VBO₄ (C222₁) by r2SCAN+U -> E_f -2.42 eV/atom